DFT results

Within r2SCAN, amorphous Ti₃₇Al₂₇C₃₆ with one added Be atom (largest interstitial voids as initial sites, relaxed, arithmetic mean over sites) (remark: a learned potential made the glass) is found to have a magnetic moment of Be at the easiest hop's saddle of 0 Bohr magnetons and a shortest interatomic distance to Be at the saddle point of the minimum-barrier jump of 2.05 Å.